Q: What does DFT (r2SCAN) give for NiTe₂V (space group Pmna, #53)?
A: The net magnetization is 0.00 μB/atom.

Task: estimate the HSE06+D3 result for SbScSe₃ (space group Pnma, #62).
Answer: net magnetization 0.00 μB/atom

Task: estimate the DFT (r2SCAN) result for AsGeLaNi₂ (space group P4/nmm, #129).
Answer: net magnetization 0.00 μB/atom

Q: What does r2SCAN+rVV10 give for ClCuH₃N (space group I2₁3, #199)?
A: The net magnetization is 0.00 μB/atom.

Q: What does DFT (r2SCAN) give for AlNi₂Sc₆ (space group Immm, #71)?
A: The net magnetization is 0.00 μB/atom.

Task: estimate the r2SCAN+rVV10 result for PbSe₂ (space group I4/mcm, #140).
Answer: net magnetization 0.00 μB/atom

Q: What does DFT (PBEsol) give for BaPt (space group P63/mmc)?
A: The net magnetization is 0.00 μB/atom.

Q: What does DFT (r2SCAN) give for IrKSe₂ (space group P3̄m1, #164)?
A: The net magnetization is 0.00 μB/atom.

Task: estimate the r2SCAN+U result for Mn₇O₂₄P₆ (space group P1̄, #2) (remark: the magnetic order is undecided).
Answer: net magnetization 0.00 μB/atom

Q: What does hybrid DFT (HSE06) give for ORaSeZn (space group Cmcm, #63)?
A: The net magnetization is 0.00 μB/atom.

Q: What does DFT (r2SCAN) give for AlLi₅O₄ (space group Pmmn, #59)?
A: The net magnetization is 0.00 μB/atom.

Q: What does DFT (r2SCAN) give for PSb₃Sn₂Zn₂ (space group C2, #5)?
A: The net magnetization is 0.00 μB/atom.

Q: What does DFT (r2SCAN) give for SnTeZr (space group P4/nmm, #129)?
A: The net magnetization is 0.00 μB/atom.

Q: What does r2SCAN+rVV10 give for La₄O₄SSe₂ (space group Amm2, #38)?
A: The net magnetization is 0.00 μB/atom.

Task: estimate the DFT (r2SCAN) result for Sc6Fe2Tl (space group Immm).
Answer: net magnetization 0.12 μB/atom

Q: What does r2SCAN+rVV10 give for Ge₃Zr₅ (space group P6₃/mcm, #193)?
A: The net magnetization is 0.00 μB/atom.

Q: What does DFT (LDA) give for C₃Hf₂Ta₂ (space group R3̄m, #166)?
A: The net magnetization is 0.00 μB/atom.

Q: What does hybrid DFT (HSE06) give for double perovskite LaMgNaO₆W (space group C2/m, #12)?
A: The net magnetization is 0.00 μB/atom.

Q: What does r2SCAN+rVV10 give for GeNb₂O₆ (space group C2/c, #15)?
A: The net magnetization is 0.00 μB/atom.

Task: estimate the hybrid DFT (HSE06) result for O₁₄Pb₃TeV₂Zn₃ (space group P321, #150).
Answer: net magnetization 0.00 μB/atom

Q: What does DFT (r2SCAN) give for ordered Ge₀.₇₅Si₀.₂₅ (space group P4̄m2, #115)?
A: The net magnetization is 0.00 μB/atom.

Task: estimate the DFT (r2SCAN) result for AgSiYb (space group P6̄2m, #189) (remark: the magnetic order is undecided).
Answer: net magnetization 0.15 μB/atom

Task: estimate the r2SCANh result for NiO (space group Fm3̄m, #225).
Answer: net magnetization 0.00 μB/atom

Task: estimate the DFT (r2SCAN) result for InGeO2 (space group R-3m).
Answer: net magnetization 0.00 μB/atom